At the ωB97M-V//r2SCAN+rVV10 level, the reaction [C4H9S]* + Zr(NMe2)4 → NMe2* + [C4H9S]Zr(NMe2)3 (Zr(NMe2)4 = tetrakis(dimethylamido)zirconium) at a full inhibitor layer of butanethiol (bound by BuSH + OH* → C4H9S* + H2O; 3.0 per nm²), less one molecule per cell, on hydroxylated m-ZrO2(-111) slab carrying 4.5 bridging OH per nm² (1.33 nm² surface unit cell) (remark: not checked against measurements) shows a reaction energy from the separated reactants to the separated products of 0.60 eV. According to optB88-vdW//r2SCAN+rVV10, the reaction O-H* + Si3H8 → O-SiH2(SiH3)* + SiH4 on amorphous HfO2 with 6.7 OH per nm² (1.19 nm² cell) (remark: not checked against measurements; one patch of a glass that a learned potential made) has an E(adsorbed products) − E(separated reactants) of -1.65 eV, a reaction energy from the separated reactants to the separated products of -1.12 eV and a product desorption energy of 0.52 eV. At the r2SCAN+rVV10 level, the reaction MoO2Cl2 → MoOCl2* + O* at a full inhibitor layer of aniline (bound by aniline → C6H6N* + ½ H2; 3.5 per nm²) on tungsten (110) surface with an ordered (2×1) oxygen adlayer in three-fold hollows at half-monolayer coverage (1.70 nm² surface unit cell) (remark: not checked against measurements) shows an E(adsorbed products) − E(separated reactants) of -0.61 eV. According to r2SCAN+rVV10, the reaction MoF6 → MoF5* + F* on hydroxylated hexagonal La2O3(0001), with 10.0 OH per nm² (1.20 nm² cell) (remark: not checked against measurements; other bonds change too; the slab has a lower form; the surface has many forms, and lower ones may exist) has an E(adsorbed products) − E(separated reactants) of -3.30 eV.